Calculated properties

compound; case; functional; result
MoF₂(OH)₃(H₂O)⁻ (aq); distorted octahedral, triplet; B3LYP-D4/C-PCM with no outer waters; "d(Mo–F) 2.026 Å; shortest Mo–O(hydroxo) bond distance 1.928 Å; largest Mo–O(hydroxido) bond distance 1.970 Å; molybdenum–water bond length 2.335 Å"
[MoF(OH)₅]2- (solvent: water); octahedral, spin multiplicity 3; B3LYP-D4/C-PCM with no outer waters; "d(Mo–F) 2.043 Å; shortest Mo–O(hydroxo) bond distance 1.981 Å; largest Mo–O(hydroxido) bond distance 2.087 Å"
MoO₂F(OH)₃³⁻ ion in water solution; distorted octahedral, S = 1/2; B3LYP-D4/C-PCM with no outer waters; "d(Mo–F) 2.175 Å; shortest bond length from Mo to oxo 1.761 Å; longest bond length from Mo to oxo 1.811 Å; shortest Mo–O(hydroxo) bond distance 2.087 Å; largest Mo–O(hydroxido) bond distance 2.172 Å"
MoF(OH)₄(H₂O)⁻ (aq); distorted octahedral, triplet; B3LYP-D4/C-PCM with no outer waters; "d(Mo–F) 2.050 Å; shortest Mo–O(hydroxo) bond distance 1.929 Å; largest Mo–O(hydroxido) bond distance 2.052 Å; molybdenum–water bond length 2.337 Å"